DFT results

Calculations on NiAgCuAl4 [Pm, #6] with SevenNet-0 (machine-learned potential) yield an enthalpy of formation of -0.17 eV/atom.
Calculations on the FeSeS(010) surface [P2_1/c, #14] (11.0 Å film) with HSE06 hybrid DFT (remark: doubtful: the k-points may have missed a band edge, or a crossing of bands) yield a computed E_g of 1.70 eV.
Calculations on the MgCo4Ga3(11-20) surface [R-3m, #166] (4.0 Å film) with DFT (PBEsol) yield a mean nearest-neighbour (NN) spacing of 2.431 Å, a slab thickness between the outermost nuclei of 3.450 Å and a smallest interatomic separation of 2.369 Å.
Calculations on the Zr2PtNi2(100) surface [P4/mbm, #127] (10.3 Å film) with DFT-LDA (remark: doubtful: it includes the strain energy of another functional's geometry) yield a surface energy γ of 2.42 J/m^2.
Calculations on the Zr2TiVN4(11-20) surface [R3m, #160] (7.7 Å film) with HSE06 hybrid DFT (remark: doubtful: it includes the strain energy of another functional's geometry) yield a surface energy γ of 2.38 J/m^2.
With MACE-MPA-0 (machine-learned potential), we obtain for a neutral As-on-S antisite in Cu3AsS4 [P-43m] (32-atom cell, from the pure elements) an energy of formation of 0.56 eV.
Calculations on KYSiS4 [P2_1, #4] with r²SCAN50 yield a computed E_g of 6.58 eV.
With HSE06 hybrid DFT, we obtain for palladium on the ruthenium site (Pd_{Ru}) in CaRu2Ga3 [Cmcm, #63] (1 in 8) a ΔE_sub of -0.99 eV.